First-principles data

Compound; Space group; Functional; Result
B2GaInN4; #111; DFT-PBE; "stiffness matrix element C13 151.0 GPa; stiffness matrix element C33 429.9 GPa; stiffness matrix element C44 143.2 GPa"
As2HgNa4; #166; WC; "stiffness matrix element C13 9.18 GPa; stiffness matrix element C33 61.57 GPa; stiffness matrix element C44 5.30 GPa; Hill-averaged Poisson ratio 0.287; polycrystalline longitudinal elastic wave velocity vl 3.165 km/s; speed of sound (shear waves, polycrystal) 1.731 km/s"
BeHgS2; R3m; DFT-PBE; "stiffness matrix element C13 45.41 GPa; stiffness matrix element C33 158.3 GPa; stiffness matrix element C44 28.81 GPa; Hill-averaged Poisson ratio 0.311; polycrystalline longitudinal elastic wave velocity vl 4.187 km/s; speed of sound (shear waves, polycrystal) 2.193 km/s"
CdHgMgS3; #156; DFT-PBEsol; "stiffness matrix element C13 42.18 GPa; stiffness matrix element C33 91.31 GPa; stiffness matrix element C44 14.83 GPa; Hill-averaged Poisson ratio 0.370; polycrystalline longitudinal elastic wave velocity vl 4.082 km/s; speed of sound (shear waves, polycrystal) 1.855 km/s"